Compound & Case & Method & Remark & Arrhenius activation energy of the reaction from the adsorbed state (400 °C) [eV] & Log10 of the rate constant of the reaction from the adsorbed state in s⁻¹ (400 °C) & Log10 of the reaction probability per collision (400 °C) \\
\hline
a-InGaZnO$_{4}$ with a surface OH coverage of 6.9 per nm² & reaction [C6H6N]* + MoO2Cl2 → Cl* + [C6H6N]MoO2Cl at a full inhibitor layer of aniline (bound by aniline + OH* → C6H6N* + H2O; 4.3 per nm²), less one molecule per cell,, 1.16 nm² surface unit cell, gas-phase pressure of 10 Pa & transition-state theory on optB88-vdW//r2SCAN+rVV10 & not checked against measurements; an unconfirmed saddle; one patch of a glass that a learned potential made; the slab has a lower form; with estimated vibrations & 0.96 & 6.1 & -6.7 \\